Computed values

rev-vdW-DF2 gives an ordered monolayer of the phosphonic acid C12H27O3P (R-PO(OH)2 → RPO3H* + ½ H2, R = dodecyl) on (110) face of bare copper (3.72 molecules per square nanometre, with 1 in the computational cell) (remark: this kind of calculation missed its lab check) a monolayer thickness (from the uncoated surface's top atom to the molecules', not counting H) of 12.8 Å.

harmonic transition-state theory on RPBE//rev-vdW-DF2 gives the dissociation of adsorbed Al(CH₃)₂Cl into adsorbed Al(CH₃)₂ and Cl on N(CH₃)₂-precovered Al/Sc-terminated Al₃Sc(111) (4.3 N(CH₃)₂/nm²) (in-plane cell area 1.16 nm²) (remark: the surface itself rearranges; the layer rearranges into a higher form than its reference, and a lower one may exist; an adsorbed state may be short-lived; the barrier may be far too high, as the path may not begin at the reactant's lowest pose; a lower path, on which other bonds change too, may exist; may be too fast, as any rise to the separated fragments isn't counted; the reactant is unbound in this method, so this means little) a log10 of the forward rate constant in s⁻¹ (200 °C) of -6.2, a log10 of the forward rate constant in s⁻¹ (300 °C) of -3.0 and a log10 of the forward rate constant in s⁻¹ (400 °C) of -0.8.

PBE0-D3(BJ) on r2SCAN+rVV10 geometries gives the reaction Ge-Se + NH3 → Ge-NH2 + H-Se of one molecule with one Ge-Se bond in GeSe (amorphous) (at a typical bond of length 2.4 Å, where the Ge under attack has 2 Se and 2 Ge neighbors and the departing Se has 2 Ge, at 96° to the bond) (remark: a learned potential made the glass; the highest of 2 saddles; the attacked bond doesn't fully break) a calculated gap of the cell at Γ (at the transition state) of 2.02 eV.

DFT (r2SCAN) gives a Ga atom (bonded to 5 O; 3.93 Å from the defect) at an O vacancy holding one H (charge -1; as H on metal; the missing O was bonded to 2 In and 1 Ga; nearest metals Zn at 1.6 Å, Ga at 1.7 Å, In at 2.3 Å, In at 2.5 Å and In at 3.7 Å) in amorphous phase of In-Ga-Zn-O with 1:2:1 cation stoichiometry (remark: such values missed their lab check; a learned potential made the glass; metals trap two of the electrons, and in HSE06 such forms are almost never as stable as charge +1; the sign means little, as η is near 1) a quadrupole coupling C_Q of ⁷¹Ga of 17.8 MHz and a field-gradient asymmetry η of 0.92.

r2SCAN+rVV10//rev-vdW-DF2 predicts that SiH2I2 adsorbed on Si-terminated tetragonal MoSi2(112) precovered with 14.5 F per nm² (1.24 nm² cell) (remark: the same calculation in rev-vdW-DF2 missed its lab check on clean surfaces; the surface itself rearranges; an adsorbed state may be short-lived; the layer has a lower arrangement that the search missed; may include a further rebuilding of the surface) has an adsorption energy (negative if bound) of -0.44 eV and a change in adsorption energy from the clean surface (positive if weaker) of 0.21 eV.

DFT (PBEsol) gives the band of the Mo-Cl stretch of Cl bonded to Mo (mixed with the skeletal bend at Mo bonded to Cl, two O and Si; one mode per cell) at the reacting site after the step Si-H* + MoO2Cl2 → Si-MoO2Cl* + HCl on hydrogen-terminated silicon (100)-(2×1) with one hydrogen atom at each end of every dimer (in-plane cell area of 1.2 nm²) (remark: another conformer than in r2SCAN+rVV10; the product may have lower forms) a harmonic wavenumber of 435 cm-1.

HSE06 ΔSCF gives an O atom (bonded to 2 Si at 1.61 to 1.68 Å with an angle of 119°; 3.2 Å from the defect's centre; 0.6 Å into the Si from the interface) at a Si dangling bond (backed by three Si, a model of the Pb1 centre) with P in place of the Si (charge 0; 0.9 Å into the Si from the interface) in a stack of Si₄O₅N₂ layer on the (001) surface of silicon (remark: atoms' shifts narrowly missed their lab check; one small model of the interface) a core-level O 1s binding-energy shift (relative to the same atom without the defect) of 0.09 eV.

CCSD(T)//ωB97X-D3(BJ) predicts that the gas-phase dissociative ionization e⁻ + S(NHMe)(NEtMe) → S(NHMe)⁺ + NEtMe + 2 e⁻ (remark: not checked against measurements) has a thermochemical threshold energy at 0 K of 10.20 eV.

DFT (r2SCAN) predicts that a Ga atom (neighbours O at 1.80 and 1.83 Å; H at 1.90 Å; nearest metal Zn at 2.83 Å; 1.9 Å from the defect) with the most spin in its sphere at an O vacancy holding one H (charge 0; as H on metal; the missing O was bonded to 2 Ga and 1 Zn; nearest metals Ga at 2.1 Å, Ga at 2.5 Å, Zn at 2.7 Å, Ga at 3.4 Å and In at 3.4 Å) in low-density amorphous InGaZnO₄ (5.24 g/cm³) (remark: not checked against measurements; a learned potential made the glass; this method's Ga and In couplings were 30 to 70% too small in two measured radicals; the isotropic part lacks core polarization; this form is never the stable one in HSE06) has an isotropic ⁶⁹Ga hyperfine coupling of 3346 MHz, a principal ⁶⁹Ga hyperfine value (smallest in size) of 3269 MHz, a principal ⁶⁹Ga hyperfine value (middle in size) of 3271 MHz and a principal ⁶⁹Ga hyperfine value (largest in size) of 3497 MHz.

hybrid DFT (HSE06) gives a Cr atom occupying a Ge lattice site (Cr_Ge) in rutile GeO₂ (lowest-energy structure taken separately for each charge) (remark: the supercell may bias an open shell's anisotropy; not checked against measurements) a transition level above the valence band top at a hydrostatic volume change of -1.5% (0/-1) of 1.639 eV, a transition level above the valence band top at a hydrostatic volume change of +1.5% (0/-1) of 1.492 eV, a transition level above the valence band top at -2% biaxial strain in the (001) plane (0/-1) of 1.718 eV, a transition level above the valence band top at +2% biaxial strain in the (001) plane (0/-1) of 1.458 eV, a transition level above the valence band top at -1% strain under uniaxial stress along [100] (0/-1) of 1.589 eV and a transition level above the valence band top at +1% strain under uniaxial stress along [100] (0/-1) of 1.552 eV.

r2SCAN+rVV10 predicts that tetragonal HfO₂:Ca,W (P42/nmc, 6.25% Ca and 6.25% W relative to all cations) (fully relaxed, single Hf₂₈Ca₂W₂O₆₄ SQS) (remark: the tetragonal cell is distorted, and is tetragonal only on average) has a volume per cation site of 33.59 Å³.

transition-state theory on HSE06-D3(BJ)//r2SCAN+rVV10 predicts that the etch step (*O)SiF3 + HF(g) → *OH + SiF4(g) (HF breaking the last Si-O back bond; once the site has reacted with 3 HF) on bare α-quartz SiO₂(0001) closed by siloxane bridges (simulation cell of 1.44 nm²) (remark: r2SCAN+rVV10 missed its lab check on barriers) has a log10 of the rate of crossing the barrier in s⁻¹ (from the gas at 1 Torr, per free site, 25 °C) of -11.0, a log10 of the rate of crossing the barrier in s⁻¹ (from the gas at 1 Torr, per free site, 250 °C) of -5.4, a log10 of the rate of crossing the barrier in s⁻¹ (from the gas at 1 Torr, per free site, 600 °C) of -2.3 and a log10 of the rate constant of crossing the barrier in s⁻¹ (from the adsorbed state, 25 °C) of -3.5.

HSE06 on r2SCAN geometries predicts that a Zn atom (bonded to 5 O; to 4 O without the defect; 2.69 Å from the defect) at interstitial H (charge -1; as a hydroxyl; nearest metals Zn at 2.4 Å, Zn at 2.7 Å, Zn at 2.7 Å, In at 2.8 Å and In at 2.9 Å) in a-InZnO (In:Zn = 2:1) (remark: such values missed their lab check; a learned potential made the glass; it may ionize in a larger cell; metals trap two of the electrons, and in HSE06 such forms are almost never as stable as charge +1; includes a lasting rearrangement of the glass) has a quadrupole coupling C_Q of ⁶⁷Zn of 9.0 MHz.

HISS gives a Cu atom occupying a Ga lattice site (Cu_Ga) in GaSb (spin state with total moment 1 μB for defect charge -1 and 0 μB for defect charge -2) (remark: depends on the cell's size; such values missed their lab check) an emission width at 0 K (electron capture at charge -1) of 0.07 eV and an emission width at 0 K (hole capture at charge -2) of 0.05 eV.

r2SCAN+rVV10 predicts that the etch step (*Ge)GeI3 + H(g) → *Ge• + GeHI3(g) (H• breaking the last Ge-Ge back bond) on Ge(111):H (1 H per top Ge) (simulation cell of 1.25 nm²) (remark: not checked against measurements) has an adsorption energy before reaction (negative if bound) of -0.09 eV.

ωB97X-D3(BJ) gives the transition state of the gas-phase protolysis RhCp(CO)2 + HBr → RhBr(CO)2 + CpH (singlet path) a Rh-C distance (breaking bond) of 2.25 Å, a Rh-C Mayer bond order (breaking bond) of 1.64, a H-Br distance (breaking bond) of 1.84 Å, a H-Br Mayer bond order (breaking bond) of 0.44, a Rh-Br distance (forming bond) of 3.34 Å and a Rh-Br Mayer bond order (forming bond) of 0.17.

r2SCAN+rVV10//rev-vdW-DF2 predicts that the reaction Al(CH3)2(Cp)* → Al(CH3)(Cp)* + CH3* on Al/Cu-terminated θ-CuAl2(101) (remark: this method puts whole depositions too far uphill) has a reaction energy (each species adsorbed separately) of -0.24 eV.

HISS gives near-interface H interstitial in SiO₂/Si(111) (depth of 2.0 Å in amorphous SiO₂ from interface 1, 1 O neighbor(s) in charge state +1, 1 Si neighbor(s) in charge state -1) (remark: one site in one model; its rebonding leaves an atom further out short of a bond; the defect moves or rebonds away from this site; the same calculation in HSE06 missed its lab check) a transition level above valence band of Si (+1/0) of 0.78 eV.

hybrid DFT (HSE06) gives V_O near the orthorhombic Hf₀.₅Zr₀.₅O₂(100)/amorphous SiO₂ interface (3.0 Å beyond interface 1, inside orthorhombic Hf₀.₅Zr₀.₅O₂) (remark: one site in one model; a nearby site is lower; a lower state of another sort isn't counted; this method missed its lab check) a transition level above valence band of orthorhombic Hf0.5Zr0.5O2 (+2/+1) of 4.06 eV.

rev-vdW-DF2 predicts that an ordered monolayer of the carboxylic acid C7H5F9O2 (R-COOH → RCOO* + H*, R = 1H,1H,2H,2H-perfluorohexyl, H* on a surface anion) on clean (101) facet of anatase-phase TiO₂ (2.07 molecules per square nanometre, with 2 in the computational cell) (remark: this kind of calculation missed its lab check; such tilts were far too large) has a mean tilt of the tails from the surface normal of 72.5 degrees.

DFT (r2SCAN) gives SiC (P63mc) (6H polytype, in shear on (0001) along [2-1-10], other stresses relaxed) (remark: on a k-mesh that may miss the band edges) a calculated band gap (at 17.5% shear strain) of 0.96 eV, a calculated band gap (at 21% shear strain) of 0.62 eV, a calculated band gap (at 24.5% shear strain) of 0.30 eV, a calculated band gap (at 28% shear strain) of 0.00 eV and a calculated band gap (at 31.5% shear strain) of 0.00 eV.

HSE06 on r2SCAN geometries predicts that a Ga atom (bonded to 5 O; 3.91 Å from the defect) at an O vacancy with one H 2.4 Å away (charge -1; as H on metal; the missing O was bonded to 2 Ga and 1 Zn; the metals nearest to the vacant site are Ga at 1.5 Å, Zn at 1.7 Å, Ga at 2.1 Å, Ga at 2.6 Å and Ga at 2.9 Å) in a-GaZnO (Ga:Zn = 5:1) (remark: such values missed their lab check; a learned potential made the glass; metals trap two of the electrons) has a quadrupole coupling C_Q of ⁷¹Ga of 20.5 MHz.

r2SCAN+rVV10 predicts that adsorbed TiF₄ on the distorted bare c-TaN(100) surface (undissociated, 0.65 molecules/nm²) (remark: this method missed its lab check; the thin slab distorts; the surface is metastable, as it has a lower form) has an adsorption energy (negative if bound) of -4.06 eV.

rev-vdW-DF2 gives a bilayer of SnSSe (Se-Sn-S from the bottom) on GaSe sliding from AbbA BcA to AbbA CaB stacking (sites labeled bottom to top, uppercase for anions and lowercase for cations, strained to the same lattice parameter) (remark: not checked against measurements; sensitive to the choice of valence shells) an interlayer binding energy (in AbbA BcA stacking) of 16.54 meV/Å², a sliding barrier (out of AbbA BcA stacking) of 16.46 meV per unit cell, a sliding barrier per area (out of AbbA BcA stacking) of 1.337 meV/Å², a sliding barrier (out of AbbA CaB stacking) of 13.21 meV per unit cell and a peak interlayer shear stress (out of AbbA BcA stacking) of 288 MPa.

HSE06 on r2SCAN geometries predicts that an O atom (bonded to 1 In and 2 Ga at 1.85 to 2.08 Å) in a-InGaO (In:Ga = 2:1) (defect-free, melt-quenched sample 5) (remark: such values missed their lab check; a learned potential made the glass) has a quadrupole coupling C_Q of ¹⁷O of 4.54 MHz.

r2SCAN with HSE06 band edges predicts that an interstitial W atom (Wᵢ) in ordered Mg₀.₁₂₅Zn₀.₈₇₅Se (F-43m) (ordered phase of the alloy) (remark: a lower state may be missing) has a highest stable charge of 3 e and a lowest stable charge of 0.00 e.

DFT (r2SCAN) predicts that Cl on Te's site next to In on Cd's site in zinc-blende CdTe (F-43m) (charge 0, C3v symmetry, atom: the defect's Cl, with 3 Cd and 1 In as neighbours) has a single-atom (Einstein) wavenumber (stiffest axis, with all other atoms held) of 135 cm-1, a single-atom (Einstein) wavenumber (middle axis, with all other atoms held) of 134 cm-1 and a single-atom (Einstein) wavenumber (softest axis, with all other atoms held) of 119 cm-1.

ωB97M-V//ωB97X-D3(BJ) predicts that the gas-phase reaction BCl(OCH₃)₂ + CH₃OH → B(OCH₃)₃ + HCl has a reaction enthalpy at 298 K of -44.7 kJ/mol, a Gibbs energy of reaction at 100 °C and 1 bar of -32.4 kJ/mol, a Gibbs energy of reaction at 200 °C and 1 bar of -29.0 kJ/mol, a Gibbs energy of reaction at 300 °C and 1 bar of -25.7 kJ/mol and a Gibbs energy of reaction at 400 °C and 1 bar of -22.4 kJ/mol.

r2SCAN ΔSCF on r2SCAN+rVV10 geometries gives a surface Al atom (bonded to 3 O, and to Cl of the adsorbate; 0.4 Å above the adsorbate-free surface's top heavy atom; Al-O 1.72 to 1.76 Å, Al-adsorbate Cl 2.20 Å) beside intact adsorbed SnCl4 on pristine (0001) facet of α-phase Al₂O₃ (coverage 0.73 × 10¹⁴ cm⁻²) (remark: its lab check passed, but had no case like this; partly dissociated, with a bond stretched by over 18%; at best metastable, as a reacted form is lower) a core-level Al 2p3/2 binding-energy shift (relative to the substrate's own line) of -0.30 eV, an initial-state part of the Al 2p3/2 shift (relative to the substrate's own line) of -0.53 eV and a final-state (screening) part of the Al 2p3/2 shift (relative to the substrate's own line) of 0.23 eV.

DFT (PBEsol) gives randomly placed Ge atoms on Mo sites in Mo (Im-3m) (6.0 per 100 lattice sites) a typical distance from Ge to the nearest Ge of 3.30 Å, a typical distance from Ge to the nearest Mo of 2.69 Å and a typical distance from Mo to the nearest Mo of 2.67 Å.

DFT (r2SCAN) gives an O atom (bonded to 1 Ga and 3 Zn; 3.15 Å from the defect) at interstitial H (charge -1; as H on metal; nearest metals Zn at 1.7 Å, Zn at 1.9 Å, Zn at 2.0 Å, Zn at 3.1 Å and Zn at 3.4 Å) in amorphous phase of In-Ga-Zn-O with 1:3:6 cation stoichiometry (remark: not checked against measurements; a learned potential made the glass; usually not the lowest form at this charge; includes a lasting rearrangement of the glass; without the cell's charged background, about 0.2 eV higher per unit of positive charge; with the core hole its sign may differ) an initial-state O 1s binding-energy shift (relative to its element's mean in the defect-free film) of 0.09 eV and an initial-state O 1s binding-energy shift (relative to the same atom without the defect) of 0.02 eV.

HSE06//r2SCAN+rVV10 predicts that the removal of one surface atom as NH3(g) on HBr-covered GaN(10-10) (3.0 HBr/nm², initially bare) (surface area of 0.99 nm² per cell) (remark: not checked against measurements; an upper bound) has a removal energy (at the easiest site found, with any ligands taken from the surface) of 5.54 eV.